DFT results

Crystal  Case  Functional  Remark  Segregation energy from substitutional solution in bulk copper (negative when the solute is bound) [eV]
Ru-doped Σ11 (113)[1-10] symmetric tilt grain boundary in fcc Cu  substituting on the most open Cu site, one solute atom per 0.85 nm²  DFT-r2SCAN  this method missed its lab check  0.00